Simulation summary

* a-InGaZnO4, O atom (bonded to 1 In, 1 Ga and 1 Zn; 2.91 Å from the defect) at an O vacancy holding two H (charge 0; as two H on metals; the missing O was bonded to 1 Ga and 2 Zn; nearest metals Zn at 1.5 Å, Zn at 2.7 Å, Zn at 2.8 Å, Zn at 3.5 Å and Ga at 3.5 Å): HSE06 on r2SCAN geometries (remark: such values missed their lab check; a learned potential made the glass; the structure isn't a minimum in HSE06; includes a lasting rearrangement of the glass) oxygen-17 quadrupolar coupling C_Q 5.40 MHz